Simulation summary

Compound	Symmetry	Method	Result
Cr$_{2}$Ca$_{3}$O$_{7}$	Cmc2$_{1}$, no. 36	r2SCAN+U	rms displacement u$_{rms}$ of Ca along [100] at T = 298 K 0.073 Å; u$_{rms}$(Ca) along b at 298 K 0.090 Å; Ca c-axis RMS displacement at 298 K 0.092 Å; rms displacement u$_{rms}$ of Cr along [100] at T = 298 K 0.067 Å; u$_{rms}$(Cr) along b at 298 K 0.055 Å; Cr c-axis RMS displacement at 298 K 0.055 Å
Zn$_{4}$B$_{2}$S$_{6}$O$_{25}$	P$\bar{3}$, no. 147	r2SCAN	Zn c-axis RMS displacement at 298 K 0.085 Å; root-mean-square displacement of zinc perpendicular to the c axis at 298 K 0.095 Å; B c-axis RMS displacement at 298 K 0.078 Å; root-mean-square displacement of boron perpendicular to the c axis at 298 K 0.078 Å; S c-axis RMS displacement at 298 K 0.088 Å; root-mean-square displacement of sulfur perpendicular to the c axis at 298 K 0.071 Å
CrY$_{3}$O$_{6}$	R$\bar{3}$, no. 148	r2SCAN+U	Y c-axis RMS displacement at 298 K 0.067 Å; root-mean-square displacement of yttrium perpendicular to the c axis at 298 K 0.060 Å; Cr c-axis RMS displacement at 298 K 0.061 Å; root-mean-square displacement of chromium perpendicular to the c axis at 298 K 0.057 Å; O c-axis RMS displacement at 298 K 0.079 Å; root-mean-square displacement of oxygen perpendicular to the c axis at 298 K 0.072 Å
ZnSnB$_{2}$O$_{6}$	R$\bar{3}$, no. 148	r2SCAN	O c-axis RMS displacement at 298 K 0.084 Å; root-mean-square displacement of oxygen perpendicular to the c axis at 298 K 0.067 Å
LiMnO$_{5}$P	P$\bar{1}$, no. 2	r2SCAN+U	rms displacement u$_{rms}$ of P along [100] at T = 298 K 0.056 Å; u$_{rms}$(P) along b at 298 K 0.061 Å; P c-axis RMS displacement at 298 K 0.062 Å; rms displacement u$_{rms}$ of O along [100] at T = 298 K 0.077 Å; u$_{rms}$(O) along b at 298 K 0.083 Å; O c-axis RMS displacement at 298 K 0.081 Å
SnTiHfO$_{6}$	P4$_{2}$nm, no. 102	r2SCAN	Hf c-axis RMS displacement at 298 K 0.055 Å; root-mean-square displacement of hafnium perpendicular to the c axis at 298 K 0.067 Å; Ti c-axis RMS displacement at 298 K 0.058 Å; root-mean-square displacement of titanium perpendicular to the c axis at 298 K 0.070 Å; Sn c-axis RMS displacement at 298 K 0.051 Å; root-mean-square displacement of tin perpendicular to the c axis at 298 K 0.059 Å
CuLa$_{2}$S$_{4}$	P2$_{1}$/c, no. 14	r2SCAN	rms displacement u$_{rms}$ of S along [100] at T = 298 K 0.100 Å; u$_{rms}$(S) along b at 298 K 0.105 Å; S c-axis RMS displacement at 298 K 0.112 Å
CuInGa4Te8	P-42m	r2SCAN+rVV10	Cu c-axis RMS displacement at 298 K 0.132 Å; root-mean-square displacement of copper perpendicular to the c axis at 298 K 0.138 Å; In c-axis RMS displacement at 298 K 0.114 Å; root-mean-square displacement of indium perpendicular to the c axis at 298 K 0.123 Å; Ga c-axis RMS displacement at 298 K 0.119 Å; root-mean-square displacement of gallium perpendicular to the c axis at 298 K 0.114 Å
Ag2HgSI2	Cmc21	r2SCAN+rVV10	rms displacement u$_{rms}$ of Ag along [100] at T = 298 K 0.216 Å; u$_{rms}$(Ag) along b at 298 K 0.249 Å; Ag c-axis RMS displacement at 298 K 0.273 Å; rms displacement u$_{rms}$ of Hg along [100] at T = 298 K 0.206 Å; u$_{rms}$(Hg) along b at 298 K 0.194 Å; Hg c-axis RMS displacement at 298 K 0.158 Å
MnLaO$_{4}$	I4$_{1}$/amd, no. 141	r2SCAN+U	La c-axis RMS displacement at 298 K 0.063 Å; root-mean-square displacement of lanthanum perpendicular to the c axis at 298 K 0.094 Å; Mn c-axis RMS displacement at 298 K 0.059 Å; root-mean-square displacement of manganese perpendicular to the c axis at 298 K 0.092 Å; O c-axis RMS displacement at 298 K 0.088 Å; root-mean-square displacement of oxygen perpendicular to the c axis at 298 K 0.121 Å
alpha-AlLi$_{3}$H$_{6}$	-	r2SCAN	Li c-axis RMS displacement at 298 K 0.135 Å; root-mean-square displacement of lithium perpendicular to the c axis at 298 K 0.132 Å; Al c-axis RMS displacement at 298 K 0.096 Å; root-mean-square displacement of aluminum perpendicular to the c axis at 298 K 0.094 Å; H c-axis RMS displacement at 298 K 0.161 Å; root-mean-square displacement of hydrogen perpendicular to the c axis at 298 K 0.158 Å
VLiRb$_{2}$O$_{4}$	Cmc2$_{1}$, no. 36	r2SCAN	rms displacement u$_{rms}$ of V along [100] at T = 298 K 0.102 Å; u$_{rms}$(V) along b at 298 K 0.121 Å; V c-axis RMS displacement at 298 K 0.110 Å; rms displacement u$_{rms}$ of O along [100] at T = 298 K 0.143 Å; u$_{rms}$(O) along b at 298 K 0.160 Å; O c-axis RMS displacement at 298 K 0.140 Å
Ba2CaCuGa2F14	C2/c	r2SCAN	rms displacement u$_{rms}$ of F along [100] at T = 298 K 0.116 Å; u$_{rms}$(F) along b at 298 K 0.113 Å; F c-axis RMS displacement at 298 K 0.119 Å
HfFe6Ge6	P6/mmm	r2SCAN	Hf c-axis RMS displacement at 298 K 0.070 Å; root-mean-square displacement of hafnium perpendicular to the c axis at 298 K 0.065 Å; Fe c-axis RMS displacement at 298 K 0.063 Å; root-mean-square displacement of iron perpendicular to the c axis at 298 K 0.065 Å; Ge c-axis RMS displacement at 298 K 0.062 Å; root-mean-square displacement of germanium perpendicular to the c axis at 298 K 0.077 Å
BiGaNi$_{2}$Ti$_{2}$	I$\bar{4}$2d, no. 122	r2SCAN	Ti c-axis RMS displacement at 298 K 0.069 Å; root-mean-square displacement of titanium perpendicular to the c axis at 298 K 0.071 Å; Ni c-axis RMS displacement at 298 K 0.069 Å; root-mean-square displacement of nickel perpendicular to the c axis at 298 K 0.069 Å; Ga c-axis RMS displacement at 298 K 0.069 Å; root-mean-square displacement of gallium perpendicular to the c axis at 298 K 0.075 Å
Sc$_{2}$CaTe$_{4}$	P2/m, no. 10	r2SCAN+rVV10	rms displacement u$_{rms}$ of Te along [100] at T = 298 K 0.099 Å; u$_{rms}$(Te) along b at 298 K 0.098 Å; Te c-axis RMS displacement at 298 K 0.104 Å
Al$_{2}$CuSi$_{2}$O$_{7}$F$_{2}$	Pnma, no. 62	r2SCAN	rms displacement u$_{rms}$ of Si along [100] at T = 298 K 0.056 Å; u$_{rms}$(Si) along b at 298 K 0.053 Å; Si c-axis RMS displacement at 298 K 0.057 Å; rms displacement u$_{rms}$ of O along [100] at T = 298 K 0.072 Å; u$_{rms}$(O) along b at 298 K 0.063 Å; O c-axis RMS displacement at 298 K 0.075 Å
W$_{3}$Sc$_{2}$Ba$_{6}$O$_{18}$	R$\bar{3}$m, no. 166	r2SCAN	Ba c-axis RMS displacement at 298 K 0.082 Å; root-mean-square displacement of barium perpendicular to the c axis at 298 K 0.080 Å; Sc c-axis RMS displacement at 298 K 0.063 Å; root-mean-square displacement of scandium perpendicular to the c axis at 298 K 0.063 Å; W c-axis RMS displacement at 298 K 0.056 Å; root-mean-square displacement of tungsten perpendicular to the c axis at 298 K 0.057 Å
ScSbTe$_{3}$	Pnma, no. 62	r2SCAN+rVV10	rms displacement u$_{rms}$ of Sc along [100] at T = 298 K 0.120 Å; u$_{rms}$(Sc) along b at 298 K 0.104 Å; Sc c-axis RMS displacement at 298 K 0.123 Å; rms displacement u$_{rms}$ of Sb along [100] at T = 298 K 0.143 Å; u$_{rms}$(Sb) along b at 298 K 0.120 Å; Sb c-axis RMS displacement at 298 K 0.182 Å
Sr$_{5}$BaO$_{6}$	C2/m, no. 12	r2SCAN	rms displacement u$_{rms}$ of Ba along [100] at T = 298 K 0.083 Å; u$_{rms}$(Ba) along b at 298 K 0.083 Å; Ba c-axis RMS displacement at 298 K 0.084 Å; rms displacement u$_{rms}$ of Sr along [100] at T = 298 K 0.081 Å; u$_{rms}$(Sr) along b at 298 K 0.081 Å; Sr c-axis RMS displacement at 298 K 0.080 Å
InTe	P$\bar{6}$m2, no. 187	r2SCAN+rVV10	In c-axis RMS displacement at 298 K 0.158 Å; root-mean-square displacement of indium perpendicular to the c axis at 298 K 0.144 Å; Te c-axis RMS displacement at 298 K 0.163 Å; root-mean-square displacement of tellurium perpendicular to the c axis at 298 K 0.131 Å
chalcopyrite GaCuSe$_{2}$	I$\bar{4}$2d, no. 122	r2SCAN	Cu c-axis RMS displacement at 298 K 0.125 Å; root-mean-square displacement of copper perpendicular to the c axis at 298 K 0.125 Å; Ga c-axis RMS displacement at 298 K 0.096 Å; root-mean-square displacement of gallium perpendicular to the c axis at 298 K 0.099 Å; Se c-axis RMS displacement at 298 K 0.095 Å; root-mean-square displacement of selenium perpendicular to the c axis at 298 K 0.094 Å
double perovskite IrSm$_{2}$NaO$_{6}$	-	r2SCAN	rms displacement u$_{rms}$ of Ir along [100] at T = 298 K 0.060 Å; u$_{rms}$(Ir) along b at 298 K 0.057 Å; Ir c-axis RMS displacement at 298 K 0.060 Å; rms displacement u$_{rms}$ of O along [100] at T = 298 K 0.089 Å; u$_{rms}$(O) along b at 298 K 0.081 Å; O c-axis RMS displacement at 298 K 0.091 Å
CrON	C2/m, no. 12	r2SCAN	rms displacement u$_{rms}$ of N along [100] at T = 298 K 0.051 Å; u$_{rms}$(N) along b at 298 K 0.059 Å; N c-axis RMS displacement at 298 K 0.056 Å